Calculated properties

r2SCAN+rVV10 run on chalcopyrite ZnGeAs₂ finished: density-of-states mass of the electrons = 0.05 mₑ, electron mass in the lightest direction = 0.05 mₑ, electron mass in the heaviest direction = 0.06 mₑ, electrons' distance to the next band at their edge = 0.75 eV, density-of-states mass of the holes = 0.41 mₑ, hole mass in the lightest direction = 0.26 mₑ [expt.: hole mass 0.4 m_e (chalcopyrite)]
r2SCAN+rVV10 run on ScNbCo2Bi2 (I-42d) finished: density-of-states mass of the electrons = 3.19 mₑ, electron mass in the lightest direction = 1.04 mₑ, electron mass in the heaviest direction = 4.86 mₑ, electrons' distance to the next band at their edge = 0.23 eV, density-of-states mass of the holes = 4.67 mₑ, hole mass in the lightest direction = 1.51 mₑ
r2SCAN+rVV10 run on Cs2PdI6 (I4/mmm) finished: density-of-states mass of the electrons = 0.37 mₑ, electron mass in the lightest direction = 0.07 mₑ, electron mass in the heaviest direction = 0.98 mₑ, electrons' distance to the next band at their edge = 0.93 eV, density-of-states mass of the holes = 3.18 mₑ, hole mass in the lightest direction = 1.08 mₑ
r2SCAN+rVV10 run on CdMnSe₂ (#115) finished: density-of-states mass of the electrons = 0.23 mₑ, electron mass in the lightest direction = 0.23 mₑ, electron mass in the heaviest direction = 0.27 mₑ, electrons' distance to the next band at their edge = 1.07 eV, density-of-states mass of the holes = 4.20 mₑ, hole mass in the lightest direction = 1.74 mₑ
r2SCAN+D4 run on BiCdO₂I (#63) finished: density-of-states mass of the electrons = 0.82 mₑ, electrons' least distance to the next band, among the states near their edge = 1.11 eV, electron mass in the lightest direction = 0.35 mₑ, electron mass in the heaviest direction = 2.63 mₑ, electrons' distance to the next band at their edge = 1.34 eV, density-of-states mass of the holes = 5.81 mₑ
r2SCAN+rVV10 run on Ag₂InAlTe₄ (#82) finished: density-of-states mass of the electrons = 0.12 mₑ, electron mass in the lightest direction = 0.12 mₑ, electron mass in the heaviest direction = 0.13 mₑ, electrons' distance to the next band at their edge = 1.23 eV, density-of-states mass of the holes = 0.82 mₑ, hole mass in the lightest direction = 0.52 mₑ
r2SCAN run on CaLa₂S₄ (#122) finished: density-of-states mass of the electrons = 0.78 mₑ, electron mass in the lightest direction = 0.73 mₑ, electron mass in the heaviest direction = 0.89 mₑ, electrons' distance to the next band at their edge = 0.08 eV, density-of-states mass of the holes = 1.98 mₑ, hole mass in the lightest direction = 0.97 mₑ
r2SCAN run on MgZnSi₂O₆ (#15) finished: density-of-states mass of the electrons = 0.48 mₑ, electron mass in the lightest direction = 0.41 mₑ, electron mass in the heaviest direction = 0.55 mₑ, electrons' distance to the next band at their edge = 2.53 eV, density-of-states mass of the holes = 10.83 mₑ, hole mass in the lightest direction = 6.68 mₑ
r2SCAN run on ZnHfN₂ (#156) finished: density-of-states mass of the electrons = 7.40 mₑ, electron mass in the lightest direction = 0.75 mₑ, electron mass in the heaviest direction = 4.33 mₑ, electrons' distance to the next band at their edge = 2.08 eV, density-of-states mass of the holes = 1.19 mₑ, hole mass in the lightest direction = 0.44 mₑ
r2SCAN run on MgCdCl4 (R-3m) finished: density-of-states mass of the electrons = 0.57 mₑ, electron mass in the lightest direction = 0.46 mₑ, electron mass in the heaviest direction = 1.02 mₑ, electrons' distance to the next band at their edge = 2.04 eV, density-of-states mass of the holes in r2SCAN = 9.22 mₑ, hole mass in the lightest direction = 4.22 mₑ
r2SCAN run on Tl₃SbO₄ (#173) finished: density-of-states mass of the electrons = 0.49 mₑ, electron mass in the lightest direction = 0.47 mₑ, electron mass in the heaviest direction = 0.56 mₑ, electrons' distance to the next band at their edge = 0.72 eV, density-of-states mass of the holes = 5.53 mₑ, hole mass in the lightest direction = 2.02 mₑ
r2SCAN+rVV10 run on NaFeSe₂ (#15) finished: density-of-states mass of the electrons = 5.14 mₑ, electron mass in the lightest direction = 3.08 mₑ, electron mass in the heaviest direction = 8.02 mₑ, electrons' distance to the next band at their edge = 0.08 eV, density-of-states mass of the holes = 5.27 mₑ, hole mass in the lightest direction = 0.80 mₑ
r2SCAN+rVV10 run on Li₂BaSiSe₄ (#121) finished: density-of-states mass of the electrons = 0.40 mₑ, electron mass in the lightest direction = 0.35 mₑ, electron mass in the heaviest direction = 0.44 mₑ, electrons' distance to the next band at their edge = 1.83 eV, density-of-states mass of the holes = 0.76 mₑ, hole mass in the lightest direction = 0.70 mₑ
r2SCAN+rVV10 run on LiMnP (P4/nmm) finished: density-of-states mass of the electrons = 1.42 mₑ, electron mass in the lightest direction = 0.69 mₑ, electron mass in the heaviest direction = 0.92 mₑ, electrons' distance to the next band at their edge = 0.00 eV, density-of-states mass of the holes = 2.63 mₑ, hole mass in the lightest direction = 0.69 mₑ
r2SCAN+D4 run on GaGe₃Te (#166) finished: density-of-states mass of the electrons = 0.27 mₑ, electrons' least distance to the next band, among the states near their edge = 0.55 eV, electron mass in the lightest direction = 0.08 mₑ, electron mass in the heaviest direction = 32.83 mₑ, electrons' distance to the next band at their edge = 0.55 eV, density-of-states mass of the holes = 0.48 mₑ
r2SCAN+rVV10 run on CdInAlTe₄ (#82) finished: density-of-states mass of the electrons = 0.20 mₑ, electron mass in the lightest direction = 0.18 mₑ, electron mass in the heaviest direction = 0.28 mₑ, electrons' distance to the next band at their edge = 0.91 eV, density-of-states mass of the holes = 1.61 mₑ, hole mass in the lightest direction = 0.47 mₑ
r2SCAN+rVV10 run on HgAsO₃ (#193) finished: density-of-states mass of the electrons = 0.23 mₑ, electron mass in the lightest direction = 0.15 mₑ, electron mass in the heaviest direction = 0.29 mₑ, electrons' distance to the next band at their edge = 2.08 eV, density-of-states mass of the holes = 1.58 mₑ, hole mass in the lightest direction = 0.38 mₑ
r2SCAN+rVV10 run on In3AsSe3 (R3m) finished: density-of-states mass of the electrons = 0.16 mₑ, electron mass in the lightest direction = 0.12 mₑ, electron mass in the heaviest direction = 0.20 mₑ, electrons' distance to the next band at their edge = 1.11 eV, density-of-states mass of the holes = 1.62 mₑ, hole mass in the lightest direction = 0.21 mₑ
r2SCAN+rVV10 run on KMnOBr₂ (#127) finished: density-of-states mass of the electrons = 3.07 mₑ, electron mass in the lightest direction = 1.10 mₑ, electron mass in the heaviest direction = 1.78 mₑ, electrons' distance to the next band at their edge = 0.77 eV, density-of-states mass of the holes = 5.45 mₑ, hole mass in the lightest direction = 0.64 mₑ
r2SCAN run on anatase-type ZrO₂ finished: density-of-states mass of the electrons = 0.82 mₑ, electron mass in the lightest direction = 0.49 mₑ, electron mass in the heaviest direction = 2.38 mₑ, electrons' distance to the next band at their edge = 1.08 eV, density-of-states mass of the holes = 6.65 mₑ, hole mass in the lightest direction = 2.12 mₑ
r2SCAN+rVV10 run on Li₃PbI₅ (#8) finished: density-of-states mass of the electrons = 2.96 mₑ, electron mass in the lightest direction = 0.09 mₑ, electron mass in the heaviest direction = 37.92 mₑ, electrons' distance to the next band at their edge = 1.30 eV, density-of-states mass of the holes = 1.09 mₑ, hole mass in the lightest direction = 0.29 mₑ
r2SCAN run on Cu₃TaTeSe₃ (#160) finished: density-of-states mass of the electrons = 2.627 mₑ, electron mass in the lightest direction = 1.053 mₑ, electron mass in the heaviest direction = 1.091 mₑ, electrons' distance to the next band at their edge = 0.60 eV, density-of-states mass of the holes = 1.06 mₑ, hole mass in the lightest direction = 0.609 mₑ
r2SCAN+rVV10 run on Ca3In2P4 (Pnnm) finished: density-of-states mass of the electrons = 0.72 mₑ, electron mass in the lightest direction = 0.16 mₑ, electron mass in the heaviest direction = 1.69 mₑ, electrons' distance to the next band at their edge = 0.08 eV, density-of-states mass of the holes = 0.44 mₑ, hole mass in the lightest direction = 0.18 mₑ
r2SCAN+D4 run on LuHS (#129) finished: density-of-states mass of the electrons = 0.40 mₑ, electrons' least distance to the next band, among the states near their edge = 2.56 eV, electron mass in the lightest direction = 0.28 mₑ, electron mass in the heaviest direction = 0.86 mₑ, electrons' distance to the next band at their edge = 2.76 eV, density-of-states mass of the holes = 1.48 mₑ
r2SCAN+rVV10 run on α-MnSe (Fm-3m) finished: density-of-states mass of the electrons = 2.57 mₑ, electron mass in the lightest direction = 1.20 mₑ, electron mass in the heaviest direction = 1.20 mₑ, electrons' distance to the next band at their edge = 0.41 eV, density-of-states mass of the holes = 0.79 mₑ, hole mass in the lightest direction = 0.36 mₑ
r2SCAN+rVV10 run on SrGa₂P₂ (#194) finished: density-of-states mass of the electrons = 1.22 mₑ, electron mass in the lightest direction = 0.24 mₑ, electron mass in the heaviest direction = 1.47 mₑ, electrons' distance to the next band at their edge = 0.19 eV, density-of-states mass of the holes = 0.22 mₑ, hole mass in the lightest direction = 0.09 mₑ
r2SCAN+rVV10 run on Zn₂SeCl₂ (#5) finished: density-of-states mass of the electrons = 0.28 mₑ, electron mass in the lightest direction = 0.28 mₑ, electron mass in the heaviest direction = 0.32 mₑ, electrons' distance to the next band at their edge = 1.27 eV, density-of-states mass of the holes = 4.38 mₑ, hole mass in the lightest direction = 0.63 mₑ
r2SCAN+D4 run on AgHg₂AlSe₄ (#121) finished: density-of-states mass of the electrons = 0.07 mₑ, electrons' least distance to the next band, among the states near their edge = 2.86 eV, electron mass in the lightest direction = 0.07 mₑ, electron mass in the heaviest direction = 0.08 mₑ, electrons' distance to the next band at their edge = 2.95 eV, density-of-states mass of the holes = 3.91 mₑ
r2SCAN+rVV10 run on defect chalcopyrite HgGa2Se4 (I-4) finished: density-of-states mass of the electrons = 0.15 mₑ, electron mass in the lightest direction = 0.13 mₑ, electron mass in the heaviest direction = 0.22 mₑ, electrons' distance to the next band at their edge = 1.63 eV, density-of-states mass of the holes = 1.34 mₑ, hole mass in the lightest direction = 0.69 mₑ
r2SCAN+rVV10 run on BiSI (#129) finished: density-of-states mass of the electrons = 0.61 mₑ, electron mass in the lightest direction = 0.14 mₑ, electron mass in the heaviest direction = 0.86 mₑ, electrons' distance to the next band at their edge = 0.43 eV, density-of-states mass of the holes = 7.42 mₑ, hole mass in the lightest direction = 0.72 mₑ
r2SCAN run on alpha-GeSe (Pnma) finished: density-of-states mass of the electrons = 0.69 mₑ, electron mass in the lightest direction = 0.07 mₑ, electron mass in the heaviest direction = 2.26 mₑ, electrons' distance to the next band at their edge = 2.33 eV, density-of-states mass of the holes = 0.66 mₑ, hole mass in the lightest direction = 0.27 mₑ
r2SCAN+D4 run on ordered Hg₀.₅Cd₀.₅O (#12) finished: density-of-states mass of the electrons = 0.54 mₑ, electrons' least distance to the next band, among the states near their edge = 3.74 eV, electron mass in the lightest direction = 0.29 mₑ, electron mass in the heaviest direction = 1.04 mₑ, electrons' distance to the next band at their edge = 3.89 eV, density-of-states mass of the holes = 2.69 mₑ